[DFT (r2SCAN)] EuCoAl3Si (space group Cmcm): volume per atom = 17.0 A^3/atom